First-principles data

Si(100)-(2×1):F with one F per dimer atom, etch step (*Si)SiF3 + HCl(g) → *SiH + SiClF3(g) (HCl breaking the last Si-Si back bond; once the site has reacted with 2 F2), 1.18 nm² slab model | RPBE//r2SCAN+rVV10 (remark: r2SCAN+rVV10 missed its lab check on barriers) | E_act (adsorbed reactants → TS) 2.00 eV | saddle-point energy relative to the separated-reactant asymptote 2.13 eV | overall activation energy (maximum energy rise from any state to any later state, desorption included) 2.13 eV
OH-terminated α-cristobalite SiO2(101) (4.9 single silanols/nm²), etch step (*NH)(*O)2SiF + H(g) → (*O)2SiHF + *NH• (H• breaking the Si-N back bond, from the Si side; NH in place of one of the site's O neighbours), A = 1.63 nm² per surface cell | r2SCAN+rVV10 (remark: this method missed its lab check on barriers; semilocal DFT tends to lower or remove radicals' barriers; the saddle may be that of another motion) | E(TS) − E(adsorbed state) 1.61 eV | saddle-point energy relative to the separated reactants 1.54 eV | effective activation energy E_a,eff (largest uphill climb from any state to a later one) 1.61 eV